Simulation summary

At the r2SCAN+rVV10 level, the band of the O-C stretch of CH3 bonded to O (the higher in wavenumber of 2 such; 2 modes per cell) at the reacting site after the step Hf-O-H* + Ti(OMe)4 → Hf-O-Ti(OMe)3* + MeOH (earlier: HfCl4 binds at O-H and loses Cl as HCl, then H2O replaces the grafted group's Cl with OH, releasing HCl (three times)) on α-cristobalite SiO2(101) with 4.9 single silanols per nm² (1.6 nm² cell) (remark: not checked against measurements; the product may have lower forms) shows an I_IR per cell (E ⊥ surface) of 240 km/mol.